LAK on r²SCAN+rVV10 geometries predicts that substitutionally Nb-doped HfS2 (P-3m1, 4.17% of Hf sites, 6.2×10²⁰ cm⁻³) (bulk layered crystal, periodic array of neutral dopants, at the undoped r2SCAN+rVV10 lattice, site symmetry 2/m, no spin-orbit coupling) (remark: not checked against measurements; another form is close in energy, and other methods may prefer it) has a calculated mean energy of the 2nd-lowest spin-majority impurity band within the band gap above the VB edge of 1.39 eV, a calculated minimum energy of the second-lowest majority-spin defect band within the gap, measured from the valence-band edge of 1.31 eV, a calculated upper band edge of the second-lowest majority-spin defect band in the gap, relative to the valence band top of 1.43 eV, a band filling of the second-lowest majority-channel impurity band inside the gap of 0.0 %, a Nb-projected weight of the second-lowest majority-spin impurity band within the bandgap of 56 % and a site-projected weight on the neighbors of Nb (second in-gap impurity band from the bottom, majority spin) of 14 %.

LAK on r²SCAN geometries gives Si3Ge (P-4m2) with a substitutional Mn concentration of 7.5×10²⁰/cm³ (2.08% of Si lattice sites) (ordered alloy, periodic neutral dopants, site beside 2 Si and 2 Ge, undoped r2SCAN lattice, site symmetry mm2, no SOC) (remark: not checked against measurements; another form is close in energy, and other methods may prefer it; its carriers are neither clearly free nor bound; the valence band edge is ill-defined) a calculated mean energy of the 2nd-lowest spin-majority impurity band within the band gap above the VB edge of 0.51 eV, a calculated minimum energy of the second-lowest majority-spin defect band within the gap, measured from the valence-band edge of 0.31 eV, a calculated upper band edge of the second-lowest majority-spin defect band in the gap, relative to the valence band top of 0.83 eV, a band filling of the second-lowest majority-channel impurity band inside the gap of 5 %, a Mn-projected weight of the second-lowest majority-spin impurity band within the bandgap of 25 % and a site-projected weight on the neighbors of Mn (second in-gap impurity band from the bottom, majority spin) of 31 %.

r²SCAN gives AlN:C (P63mc, [C] = 3.0×10²¹ cm⁻³, 6.25% of Al sites) (q = 0 dopants in a periodic supercell, undoped-host r2SCAN lattice parameters, site symmetry C_s, scalar-relativistic) (remark: not checked against measurements) a calculated mean energy of the 2nd-lowest spin-majority impurity band within the band gap above the VB edge of 2.87 eV, a calculated minimum energy of the second-lowest majority-spin defect band within the gap, measured from the valence-band edge of 2.73 eV, a calculated upper band edge of the second-lowest majority-spin defect band in the gap, relative to the valence band top of 2.98 eV, a band filling of the second-lowest majority-channel impurity band inside the gap of 100 %, a C-projected weight of the second-lowest majority-spin impurity band within the bandgap of 48 % and a site-projected weight on the neighbors of C (second in-gap impurity band from the bottom, majority spin) of 32 %.

LAK on r²SCAN geometries predicts that germanium-doped c-BN (F-43m) (Ge on 3.12% of N sites, 2.7×10²¹ Ge atoms per cm³) (neutral impurities periodically arranged on sites of 3m symmetry, undoped crystal's r2SCAN cell dimensions, no spin-orbit interaction) (remark: not checked against measurements; another form is close in energy, and other methods may prefer it) has a calculated mean energy of the 2nd-lowest spin-majority impurity band within the band gap above the VB edge of 1.99 eV, a calculated minimum energy of the second-lowest majority-spin defect band within the gap, measured from the valence-band edge of 1.81 eV, a calculated upper band edge of the second-lowest majority-spin defect band in the gap, relative to the valence band top of 2.23 eV, a band filling of the second-lowest majority-channel impurity band inside the gap of 100 %, a Ge-projected weight of the second-lowest majority-spin impurity band within the bandgap of 34 % and a site-projected weight on the neighbors of Ge (second in-gap impurity band from the bottom, majority spin) of 27 %.

r²SCAN predicts that GaAs (F-43m) at a substitutional Ti doping level of 6.9×10²⁰ cm⁻³ (Ga-site dopant fraction x = 3.12%) (neutral impurities periodically arranged on sites of -42m symmetry, undoped crystal's r2SCAN cell dimensions, no spin-orbit interaction) (remark: not checked against measurements; another form is close in energy, and other methods may prefer it) has a calculated mean energy of the 2nd-lowest spin-majority impurity band within the band gap above the VB edge of 1.03 eV, a calculated minimum energy of the second-lowest majority-spin defect band within the gap, measured from the valence-band edge of 0.97 eV, a calculated upper band edge of the second-lowest majority-spin defect band in the gap, relative to the valence band top of 1.10 eV, a band filling of the second-lowest majority-channel impurity band inside the gap of 0.0 %, a Ti-projected weight of the second-lowest majority-spin impurity band within the bandgap of 79 % and a site-projected weight on the neighbors of Ti (second in-gap impurity band from the bottom, majority spin) of 3 %.

TASK on r²SCAN geometries gives MgZnO2 in space group Pmc2₁ doped to 1.3×10²¹ cm⁻³ with W on the Zn sublattice (6.25% of sites) (ordered alloy, periodic array of neutral dopants, at the undoped r2SCAN lattice, site symmetry 1, no spin-orbit coupling) (remark: not checked against measurements; another form is close in energy, and other methods may prefer it) a calculated mean energy of the 2nd-lowest spin-majority impurity band within the band gap above the VB edge of 2.54 eV, a calculated minimum energy of the second-lowest majority-spin defect band within the gap, measured from the valence-band edge of 2.53 eV, a calculated upper band edge of the second-lowest majority-spin defect band in the gap, relative to the valence band top of 2.56 eV, a band filling of the second-lowest majority-channel impurity band inside the gap of 100 %, a W-projected weight of the second-lowest majority-spin impurity band within the bandgap of 67 % and a site-projected weight on the neighbors of W (second in-gap impurity band from the bottom, majority spin) of 17 %.